Q: What does RPBE//r2SCAN+rVV10 give for the reaction Mo(C6H6)2 → Mo(C6H6)* + C6H6 on O-terminated TiN(111) with 1 ML O on the sites of the next N layer and H on 1/3 of the O atoms (0.93 nm² supercell) (remark: r2SCAN+rVV10 missed its lab check on barriers; a lower path may exist; a structure isn't fully relaxed)?
A: The ΔE‡ (from the adsorbed state) is 2.15 eV and the transition-state energy relative to the separated reactants is 2.28 eV.